Simulation summary

## As4Si2Zr3 (Pnma)
r²SCAN results
rigidity modulus: 86 GPa
Young's modulus (Y): 210 GPa